Computed values

amorphous SiO2 with 1.4 free OH per nm², etch step (*O)2SiF2 + HF(g) + NH3(g) → (*O)SiF3 + *OH + NH3(g) (HF breaking the Si-O back bond, with NH3 as the proton's relay; once the site has reacted with 1 HF), at the Si that starts bonded to F at 1.58, F at 1.58, O at 1.59 and O at 1.61 Å, whose 1.59 Å bond breaks, 1.45 nm² cell by transition-state theory on HSE06-D3(BJ)//r2SCAN+rVV10 with a ωB97M-V cluster correction (remark: r2SCAN+rVV10 missed its lab check on barriers; a barrierless path may exist; one patch of a glass that a learned potential made; one site of one small amorphous model; other bonds change too; the products lie above the transition state; the saddle may be that of another motion; the surface is metastable, as it has a lower form) → log10 of the rate constant of crossing the barrier in s⁻¹ (from an intermediate, 25 °C) 3.0, log10 of the rate constant of crossing the barrier in s⁻¹ (from an intermediate, 250 °C) 7.9, log10 of the rate constant of crossing the barrier in s⁻¹ (from an intermediate, 600 °C) 10.5